We ran r2SCAN+U shifted to the HSE06 gap on Cs₃UI₂Cl₆ (C2/m) and found that its theoretical energy difference ΔE (absorption onset minus band gap) is 0.04 eV, its threshold energy for direct absorption of 10 per micrometer is 1.81 eV, its α_dir(589 nm) is 11 per μm and its ideal PCE at 0.5 μm absorber thickness (direct transitions only) is 24.7 %.
When MgPd₄In₃ (I4/mmm) is calculated with r2SCAN meta-GGA, the closest Pd–In contact distance is 2.80 Å and the closest Mg–Pd contact distance is 2.81 Å.
We ran r2SCAN+rVV10 on C₂₄H₂₀Mn₃N₁₀O₁₀ (P-1) and found that its Curie temp. is 8.5 K, its magnetic transition temperature from mean-field theory (MFT) is 26 K, its paramagnetic Curie temperature θp is -23 K, its magnon bandwidth is 3.7 meV, its spin-wave stiffness is 13 meV Å² and its exchange stiffness A is 0.04 pJ/m.
We ran r2SCAN+rVV10 on IrAgBi6 (C2/m) and found that its mean Ir Bader volume is 24.1 Å³, its mean Ag Bader volume is 22.2 Å³ and its mean Bi Bader volume is 32.2 Å³.
We ran r2SCAN meta-GGA on AgIn₂Ga (P4/mmm) and found that its worst-axis resistivity scaling figure of merit ρ0 × λ is 12.9 ×10⁻¹⁶ Ω m².
When skutterudite Sn3Ir2Se3 (R-3) is calculated with HSE06 hybrid DFT, the theoretical Eg is 1.10 eV.
We ran r2SCAN meta-GGA on K₂ThMo₃O₁₂ (C2/c) and found that its closest Mo–O contact distance is 1.72 Å, its closest Th–O contact distance is 2.35 Å and its closest K–O contact distance is 2.60 Å.
When matlockite-type CaIF (P4/nmm) is calculated with r2SCAN + spin-orbit coupling, the spin-orbit-induced spin splitting in the valence band is 0.00 meV, the valence-band spin-splitting constant is 0.00 eV Å, the magnitude of the conduction-band spin splitting is 0.00 meV and the SOC-induced spin-splitting parameter α (conduction band) is 0.00 eV Å.